{"formula": "CoZr4", "sg": "I4/m", "xc": "r²SCAN", "net magnetic moment [μB/atom]": 0.27}